{"formula": "clean m-HfO2(-111)", "case": "Cl atom (in ClOS; bonded to S, and to Hf of the surface) of reacted SOCl2 (split into ClOS (on Hf and O) and Cl (on Hf)), at a coverage of 0.76/nm²", "xc": "r2SCAN ΔSCF on r2SCAN+rVV10 geometries", "remark": "its lab check passed, but had no case like this; other products may be lower", "Cl 2p3/2 BE (vs. E_vac of the adsorbate-free surface, one-point calibration to experiment) [eV]": 204.12}